{"compound": "S4 Se1 Zn5", "space_group": "Cm", "system": "(010) surface plane, slab thickness = 5.7 Å", "method": "GGA-PBE", "IP [eV]": 5.9}
{"compound": "Hf3Ge2", "space_group": "P4/mbm", "system": "(100) surface, 7.1 Å film", "method": "GGA-PBEsol", "work function [eV]": 4.0}
{"compound": "MnP-type platinum monogermanide", "space_group": "Pnma", "system": "(001) surface plane, slab thickness = 12.3 Å", "method": "SCAN", "work function [eV]": 4.8}
{"compound": "N2 Nb1 Ta1", "space_group": "P-6m2", "method": "LDA", "C33 [GPa]": 862.9, "C44 [GPa]": 254.9, "VRH Poisson's ratio": 0.224, "polycrystalline longitudinal elastic wave velocity v_l [km s⁻¹]": 7.647, "transverse elastic wave velocity in the polycrystal [km s⁻¹]": 4.561, "Debye temperature derived from elastic moduli [K]": 686.3}
{"compound": "Mn3Fe3Co2", "space_group": "P-4m2", "method": "MACE-MPA-0 (machine-learned potential)", "C44 [GPa]": 144.8, "VRH Poisson's ratio": 0.259}
{"compound": "Ti2AuCu", "space_group": "P4mm", "system": "(110) surface, 9.0 Å film", "method": "GGA-PBEsol", "γ_surf [J m-2]": 1.9}
{"compound": "Ba4 O12 Pb3 Zr1", "space_group": "Im-3m", "method": "SevenNet-0 (machine-learned potential)", "formation enthalpy [eV atom⁻¹]": -2.1}
{"compound": "AuCd", "space_group": "P-6m2", "system": "(11-20) surface, 9.1 Å film", "method": "GGA-PBEsol", "mean nearest-neighbour distance [Å]": 2.788, "height difference between the highest and lowest nuclei in the film [Å]": 7.634, "minimum nearest-neighbour distance [Å]": 2.758}
{"compound": "L12 MgAg3", "space_group": "Pm-3m", "method": "revPBE", "calculated band gap [eV]": 0.0}
{"compound": "Mo2 S5 Se3 W2", "space_group": "P3m1", "system": "neutral point defect V_{W} (site 1 of 2), 36-site supercell", "method": "GGA-PBE", "remark": "doubtful", "total magnetic moment per cell [μ_B]": 0.000}
{"compound": "strontianite (strontium carbonate)", "space_group": "Pnma", "system": "(010) surface plane, slab thickness = 10.3 Å", "method": "GGA-PBE", "IP [eV]": 6.0}
{"compound": "Hg2 Te3 Zn1", "space_group": "Imm2", "method": "PET-OMat-S (machine-learned potential)", "remark": "without LO-TO splitting", "maximum zone-center phonon frequency (no LO-TO splitting) [cm^-1]": 159}
{"compound": "Ag1 S3 Ta1", "space_group": "Cmcm", "system": "point defect P_{S} (4-fold site), P doping level: 16.7%", "method": "optB88-vdW", "remark": "doubtful", "near-Fermi-level density of states (DOS, window half-width ≈ 0.4 eV) [states/eV per atom]": 0.252}
{"compound": "CuPt-ordered GaAlAs2", "space_group": "R3m", "system": "(11-20) surface plane, slab thickness = 6.0 Å", "method": "LDA", "remark": "doubtful: it includes the strain energy of another functional's geometry", "γ_surf [J m-2]": 0.9}
{"compound": "orthorhombic lithium gallium disulfide", "system": "(100) surface plane, slab thickness = 6.5 Å", "method": "PBE0@PBE", "electron affinity χ [eV]": 2.8}
{"compound": "Sb4Se3Te3", "space_group": "C2/m", "system": "sheet, 1 layer", "method": "GGA-PBE", "electron affinity χ [eV]": 4.3}